A (001) slab of monoclinic BiRuPb₂O₆ in P2₁/c (12.5 Å slab) was studied in r²SCAN (remark: not the ground state), where its surface formation energy equals 0.6 J/m^2.

A (112̄0) slab of trigonal SrNa₂O₂ in P3̄m1 (11.2 Å slab) was studied in HSE06, where its surface formation energy equals 0.9 J/m^2.

Within WC, the (100) surface of Li4CuNBr2 in Immm (5.5 Å film) (remark: doubtful: it includes the strain energy of another functional's geometry) is found to have a surface formation energy of 0.9 J/m^2.

A (110) slab of monoclinic lead hafnate in C2/m (7.5 Å slab) was studied in r²SCAN+rVV10 (remark: doubtful: it includes the strain energy of another functional's geometry), where its surface formation energy equals 0.8 J/m^2.